Calculated properties

| Formula | Symmetry | measured | Functional | Result |
|---|---|---|---|---|
| Br₂ORu | #71 | - | r2SCAN+rVV10 | elastic stiffness C44 25.0 GPa; elastic stiffness C55 11.2 GPa; elastic stiffness C66 28.0 GPa |
| H₂KO₄P | #2 | H2KO4P (I-42d): band gap 7.0 eV (298 K) | HSE06 hybrid DFT | theoretical VBM–CBM gap 7.12 eV |